compound	space group	system	functional	fraction of κ_L due to wave-like tunneling at 300 K from the r2SCAN+U Boltzmann transport equation with one element's atomic mass altered [%]	relative contribution of four-phonon processes to the scattering of heat-carrying modes at 300 K, from the r²SCAN+U Boltzmann transport equation with the atomic mass of one element modified [%]	κ-weighted median phonon MFP at 300 K with mass substitution on one element (Boltzmann transport, r2SCAN with Hubbard U) [nm]	a-axis phonon thermal conductivity κ_ph at T = 300 K (Boltzmann transport, r2SCAN with Hubbard U, one element's mass artificially changed) [W/mK]	κ_ph along b (300 K, Peierls–Boltzmann equation, r²SCAN+U, mass substitution on one element) [W/mK]	c-axis lattice thermal conductivity at 300 K from the Boltzmann transport equation in r2SCAN+U with the atomic mass of one element modified [W/mK]
Zn2Pd3O8	C2/m, monoclinic	temperature: 300, mass of: Pd, mass: 300.0	Boltzmann equation in r2SCAN+U, with Pd's mass set to 300	1.61	6.9	93.2	6.88	17.25	20.47